Computed values

| Crystal | Space group | System | Theory | Remark | Result |
|---|---|---|---|---|---|
| Rb₅Fe₃O₆ | I4̄2d, No. 122 | - | PBE+U | - | maximum local spin moment 4.120 Bohr magnetons |
| orthorhombic platinum monosilicide | Pnma, No. 62 | - | LDA | - | density of states within about 0.2 eV of the Fermi energy 0.228 states/eV per atom |
| MgCdZnO₃ | P3m1, No. 156 | - | PBEsol | doubtful: the gap is so narrow that the bands may be crossed or inverted | calculated energy band gap 0.08 eV |
| Mg5Cd2O7 | C2/m | -2% biaxial strain in the (001) plane | PET-OMat-S (machine-learned potential) | - | cell volume per atom 10.7 Å³/atom |
| Th₃Al₂ | P4/mbm, No. 127 | (001) in-plane biaxial strain of -1.5% | PET-MAD-S 1.6 (machine-learned potential) | without LO-TO splitting | ω_max(Γ) 306 1/cm |
| SrMnBi₂ | I4̄m2, No. 119 | under uniaxial strain of +2.25% in the [110] direction, other dimensions fixed | PBEsol | - | mean nearest-neighbor separation 3.053 angstrom; minimum first-shell distance around Mn 2.792 angstrom; longest Mn–X distance (X = first-shell neighbor) 2.792 angstrom |
| hexagonal close-packed columbium | - | - | optB88-vdW | - | density of states within about 0.2 eV of the Fermi energy 1.416 states/eV per atom; avg. Fermi velocity vF 4.809 10⁵ m/s |
| Ga2PSb | R3m | -2% biaxial strain in the (0001) plane | revTPSS | - | calculated energy band gap 0.00 eV |
| CoPtNi₂ | R3̄m, No. 166 | - | PBE | doubtful: it includes the strain energy of another functional's geometry | enthalpy of formation 0.03 eV atom⁻¹ |
| MgCd₃Zn₂O₆ | P3m1, No. 156 | P3m1 ordered phase, 0% dissimilar pairs | MACE-MPA-0 (machine-learned potential) | - | enthalpy of formation -1.51 eV atom⁻¹ |
| Na₄FeNi₂O₆ | C2/m, No. 12 | - | PBE+U | - | maximum local spin moment 2.950 Bohr magnetons |
| Fe₃Co₂Pd | P3̄m1, No. 164 | - | PBEsol | - | enthalpy of formation 0.07 eV atom⁻¹ |